{"formula": "CdPbP2", "sg": "I-42d", "xc": "PET-OMat-S (machine-learned potential)", "lowest zone-center optical phonon frequency (negative if imaginary) [cm⁻¹]": 44.32, "directionally averaged lattice thermal conductivity κ_L at 300 K [W/mK]": 12.86, "lattice contribution to the thermal conductivity normal to the c axis at 300 K [W/mK]": 12.59, "c-axis phonon thermal conductivity κ_ph at T = 300 K [W/mK]": 13.40, "orientation-averaged phonon thermal conductivity at 300 K for isotopically pure material [W/mK]": 13.12}
{"formula": "Ba4PC", "sg": "P2/m", "xc": "MACE-MPA-0 (machine-learned potential)", "lowest zone-center optical phonon frequency (negative if imaginary) [cm⁻¹]": 40.48}
{"formula": "MgZnO2", "sg": "P4/nmm", "xc": "PBEsol", "lowest zone-center optical phonon frequency (negative if imaginary) [cm⁻¹]": 123.8, "directionally averaged lattice thermal conductivity κ_L at 300 K [W/mK]": 13.89, "lattice contribution to the thermal conductivity normal to the c axis at 300 K [W/mK]": 15.40, "c-axis phonon thermal conductivity κ_ph at T = 300 K [W/mK]": 10.87, "orientation-averaged phonon thermal conductivity at 300 K for isotopically pure material [W/mK]": 14.12}
{"formula": "TiRu5Si4", "sg": "P4/mmm", "xc": "MACE-MPA-0 (machine-learned potential)", "lowest zone-center optical phonon frequency (negative if imaginary) [cm⁻¹]": 66.85}
{"formula": "ordered TlGaS1.5Te0.5", "sg": "P3m1", "xc": "LDA", "lowest zone-center optical phonon frequency (negative if imaginary) [cm⁻¹]": 14.81}
{"formula": "Hf2N2Se", "sg": "P63/mmc", "xc": "PET-OMat-S (machine-learned potential)", "lowest zone-center optical phonon frequency (negative if imaginary) [cm⁻¹]": 52.13, "directionally averaged lattice thermal conductivity κ_L at 300 K [W/mK]": 16.73, "lattice contribution to the thermal conductivity normal to the c axis at 300 K [W/mK]": 20.89, "c-axis phonon thermal conductivity κ_ph at T = 300 K [W/mK]": 8.399, "orientation-averaged phonon thermal conductivity at 300 K for isotopically pure material [W/mK]": 18.14}
{"formula": "Ta2W4Mo", "sg": "R-3m", "case": "+0.8% uniaxial deformation along [0001]", "xc": "r2SCAN", "lowest zone-center optical phonon frequency (negative if imaginary) [cm⁻¹]": 132.7}
{"formula": "RbZnSbCl6", "sg": "P312", "xc": "PBEsol", "lowest zone-center optical phonon frequency (negative if imaginary) [cm⁻¹]": 18.82, "one-third of the trace of the high-frequency dielectric tensor": 3.261, "direction-averaged n(0)": 1.806, "Δn (n_e − n_o)": -0.232}